First-principles data

We ran PBE0-D3(BJ) on the gas-phase reaction Ru(C6H6)(C4H6) → Ru(C6H6) + butadiene (C4H6: butadiene) and found that its smallest Ru-C interatomic distance to the leaving ligand in the reactant is 2.122 Å, its maximum Ru–C bond distance to the dissociating ligand in the undissociated reactant is 2.150 Å, its total bond order to the leaving ligand (Wiberg-Mayer analysis) is 2.01, its Bader fragment charge of the leaving ligand before dissociation is -0.44 e and its electronic dissociation energy to unrelaxed fragments is 543 kJ mol⁻¹. When a wurtzite Al0.67Sc0.33N(0001) film sandwiched between N-terminated ZrN(111) electrodes under short-circuit conditions (single-domain film 8 cation planes thick, atomically sharp contacts, less abundant cation ordered in zigzag chains, rock-salt ZrN strained to match the film, interface at the head of the polarization vector) is calculated with r²SCAN+rVV10 (remark: not checked against measurements; an electrode reconstructed), the areal density of Al(film)–N(electrode) contacts is 7.2 per nm², the minimum Al(film)–N(electrode) interatomic distance d_min is 1.92 Å, the mean contact distance between the film's aluminum and the electrode's nitrogen atoms is 1.92 Å, the areal density of Sc(film)–N(electrode) contacts is 3.6 per nm², the minimum Sc(film)–N(electrode) interatomic distance d_min is 2.13 Å and the mean contact distance between the film's scandium and the electrode's nitrogen atoms is 2.13 Å.